DFT results

| Compound | Space group | System | Theory | Result |
|---|---|---|---|---|
| Mg2TiSnO6 | R3 | neutral Sn monovacancy (V_{Sn}), 40-atom cell, from the pure elements | PET-OMat-S (machine-learned potential) | defect formation enthalpy ΔH_f 9.1 eV |
| TiTaNbC3 | P2/m | neutral Ti vacancy, 24-atom cell, from the pure elements | GGA-PBE | defect formation enthalpy ΔH_f 6.0 eV |
| Pb5Se3Te2 | C2/m | (100) surface, 12.7 Å film | LDA | valence band maximum below the vacuum level 5.0 eV |
| WMoSTe2Se | Pmn21 | - | PET-OMAD-S+D3(BJ) (machine-learned potential) | formation enthalpy -0.5 eV atom⁻¹ |